Compound  Symmetry  Theory  Remark  Result
NiPSe  Pmn21, no. 31  MACE-MPA-0 (machine-learned potential)  -  formation energy from the elements -0.3 eV atom⁻¹
AcRhH6  R-3m, no. 166  DFT (PBEsol)  without LO-TO splitting  highest-frequency Γ mode without LO–TO splitting 1946 cm-1